DFT results

[optB88-vdW//rev-vdW-DF2] SiH(CH3)3(a) → Si(CH3)3(a) + H(a) on the Ru(0001) facet (remark: not checked against measurements): ΔE_r (each adsorbed species calculated separately) = -1.14 eV
[RPBE//rev-vdW-DF2] the reaction MoCp(CO)2(NO)* → MoCp(CO)(NO)* + CO* on Mo(110) (remark: this method puts whole depositions too far uphill): ΔE_r (each adsorbed species calculated separately) = -0.17 eV